Simulation summary

According to HSE, CuAl2BiSe2 (I-4m2) has a calculated band gap of 0.64 eV.

At the TASK level, LuAlCl6 (C2) (remark: doubtful) shows a mean electron effective mass of 1.40 m_e.

According to GGA-PBEsol, NiPdAu2Sn8 (I4/mmm) has a volume of 22.9 Å³/atom.

According to MACE-MPA-0 (machine-learned potential), ilmenite MnIrO3 (remark: not the ground state) has a bulk modulus of 139 GPa.

At the r2SCAN+D3(BJ) level, calcium metaborate (CaB2O4) (Cccm) shows a calculated smallest direct gap of 6.168 eV.

At the HSE level, NiAs-type BaO (P63/mmc) (started as P63/mmc) shows a calculated smallest direct gap of 3.786 eV. Experiment gives BaO (NaCl type, Fm-3m) a smallest direct gap of 3.98 eV (single crystal, 2 K, direct gap at X point).

At the GGA-PBEsol level, LaScIn (P4/nmm) shows a formation energy of -0.34 eV/atom.

At the GGA-PBEsol level, Mg2PtAuSb2 (P-4m2) shows a volume of 21.4 Å³/atom.